{"compound": "interstitial O in amorphous InGaZnO4", "system": "at a site where it rests at charge 0 as a peroxide ion, with O bonded to Zn at 1.95 Å, Zn at 2.06 Å, and O bonded to Ga at 1.90 Å, In at 2.32 Å, Fermi level at the conduction band minimum, against ½O2", "method": "DD-PBE0", "remark": "a learned potential made the glass; not checked against measurements, and a related check on crystals missed; one site in one model", "E_f (q = 0) [eV]": 0.67, "E_f (q = -2) [eV]": -1.59}